Q: What does r²SCAN+rVV10 give for RbAg₂HfBr₈ [P1̄]?
A: The 4d-projected local density of states at the Fermi level per eV per silver atom is 0.31, the 5d-projected local density of states at the Fermi level per eV per hafnium atom is 0.010 and the 4p-projected local density of states at the Fermi level per eV per bromine atom is 0.20.

Q: What does DFT (r2SCAN) give for La3AgAl3Si2 [P-62m]?
A: The 5d-projected local density of states at the Fermi level per eV per lanthanum atom is 0.63, the 4f-projected local density of states at the Fermi level per eV per lanthanum atom is 0.078, the 4d-projected local density of states at the Fermi level per eV per silver atom is 0.13, the 3p-projected local density of states at the Fermi level per eV per aluminum atom is 0.30 and the 3p-projected local density of states at the Fermi level per eV per silicon atom is 0.30.